tetragonal WSi2 (I4/mmm), (110) surface
functional: the study of a molecule's splitting in DFT (r2SCAN, on a path from the gas that only a learned potential relaxed)
remark: on (110)
r²SCAN barrier height Eb for dissociative chemisorption of gaseous CO2: 0.00 eV

YCuIn (P-62m), (11-21) surface
functional: DFT (r2SCAN)
remark: on the YCu side of (11−21), with the saddle 1.56 eV below the gas
r²SCAN barrier height Eb for dissociative chemisorption of gaseous CO2: 0.00 eV